r2SCAN with spin-orbit coupling predicts that Ga8BiAs7 in F-43m has a spin splitting at the top of the valence band with the r2SCAN meta-GGA of 0.000 meV, a CBM spin splitting (r2SCAN) of 0.000 meV, a linear-in-k spin-splitting parameter of the conduction band edge from r²SCAN of 0.00 eV Å, a Rashba character of the spin texture around the conduction band minimum in r²SCAN of 0.00 % and a valley splitting energy at the top of the valence band with the r2SCAN meta-GGA of 0.000 meV.

r2SCAN with spin-orbit coupling gives LiGa$_3$As$_2$Te$_2$ in P-4m2 a spin splitting at the top of the valence band with the r2SCAN meta-GGA of 7 meV, a linear-in-k spin-splitting parameter of the valence band edge from r²SCAN of 0.41 eV Å, a r2SCAN Rashba fraction of the VBM spin texture of 0.00 %, a CBM spin splitting (r2SCAN) of 0.000 meV and a linear-in-k spin-splitting parameter of the conduction band edge from r²SCAN of 0.33 eV Å.

r2SCAN with spin-orbit coupling predicts that CuAu-ordered GaSb$_{0.5}$As$_{0.5}$ in P-4m2 has a spin splitting at the top of the valence band with the r2SCAN meta-GGA of 0.000 meV, a linear-in-k spin-splitting parameter of the valence band edge from r²SCAN of 0.08 eV Å, a r2SCAN Rashba fraction of the VBM spin texture of 0.00 %, a CBM spin splitting (r2SCAN) of 0.000 meV and a linear-in-k spin-splitting parameter of the conduction band edge from r²SCAN of 0.07 eV Å.

r2SCAN with spin-orbit coupling gives ordered LaI$_{1.5}$Cl$_{1.5}$ in P-6 a spin splitting at the top of the valence band with the r2SCAN meta-GGA of 0.000 meV, a linear-in-k spin-splitting parameter of the valence band edge from r²SCAN of 0.03 eV Å, a r2SCAN Rashba fraction of the VBM spin texture of 0.00 %, a CBM spin splitting (r2SCAN) of 0.000 meV and a linear-in-k spin-splitting parameter of the conduction band edge from r²SCAN of 0.00 eV Å.

r2SCAN with spin-orbit coupling gives CdAs2 in I4122 a spin splitting at the top of the valence band with the r2SCAN meta-GGA of 5 meV, a linear-in-k spin-splitting parameter of the valence band edge from r²SCAN of 0.35 eV Å, a r2SCAN Rashba fraction of the VBM spin texture of 0.00 %, a single-axis spin fraction at the valence band edge in r²SCAN of 95 % and an overall uniaxial spin fraction at the valence band maximum in r²SCAN of 95 %.